Computed values

amorphous In-Ga oxide (In:Ga = 1:1), In atom (bonded to 5 O and 1 H; to 5 O without the defect; 2.02 Å from the defect) at an O vacancy with one H 2.4 Å away (charge -1; as H on metal; the missing O was bonded to 1 In and 2 Ga; the metals nearest to the vacant site are Ga at 1.3 Å, In at 1.9 Å, Ga at 2.2 Å, Ga at 3.6 Å and In at 3.6 Å) / LAK on r²SCAN geometries (remark: such values missed their lab check, which had only other elements; a learned potential made the glass; metals trap two of the electrons, and in HSE06 such forms are almost never as stable as charge +1) / indium-115 quadrupolar coupling C_Q 266 MHz